| crystal | theory | remark | harmonic ΔG_ads at 200 °C, 10 Pa [eV] | harmonic ΔG_ads at 300 °C, 10 Pa [eV] | harmonic ΔG_ads at 400 °C, 10 Pa [eV] |
|---|---|---|---|---|---|
| AlCl adsorbed on Ni(111) | optB88-vdW//rev-vdW-DF2 | the same calculation in rev-vdW-DF2 missed its lab check on binding energies | -1.74 | -1.51 | -1.28 |
| adsorbed cyclo[CH(SiH₃)CHCHCHCH] on the Si-terminated NiSi₂(111) surface | rev-vdW-DF2 | this method missed its lab check on binding energies | 0.09 | 0.38 | 0.66 |
| SiH₂Cl₂ adsorbed on the Mo(111) surface | r2SCAN+rVV10//rev-vdW-DF2 | the same calculation in rev-vdW-DF2 missed its lab check on binding energies; some starts fell apart, so it may be short-lived | -1.06 | -0.81 | -0.56 |
| HCl/MoSi₂(110) (tetragonal phase, Mo/Si-terminated) | optB88-vdW//rev-vdW-DF2 | the same calculation in rev-vdW-DF2 missed its lab check on binding energies; some starts fell apart, so it may be short-lived | 0.51 | 0.71 | 0.91 |
| CO* on Al/Rh-terminated RhAl(110) | r2SCAN+rVV10//rev-vdW-DF2 | the same calculation in rev-vdW-DF2 missed its lab check on binding energies | -0.91 | -0.68 | -0.46 |
| CO adsorbed on Al/Co-terminated CoAl(110) | r2SCAN+rVV10//rev-vdW-DF2 | the same calculation in rev-vdW-DF2 missed its lab check on binding energies; the slab's lower magnetic state isn't used | -1.36 | -1.13 | -0.90 |
| Al(N(CH3)2)2Cp adsorbed on Al-terminated θ-CuAl2(001) | r2SCAN+rVV10//rev-vdW-DF2 | the same calculation in rev-vdW-DF2 missed its lab check on binding energies | -1.13 | -0.80 | -0.47 |
| CH₃CHCHC(CH₃)O* on Co/Si-terminated CoSi₂(110) | rev-vdW-DF2 | this method missed its lab check on binding energies | -0.64 | -0.32 | -0.01 |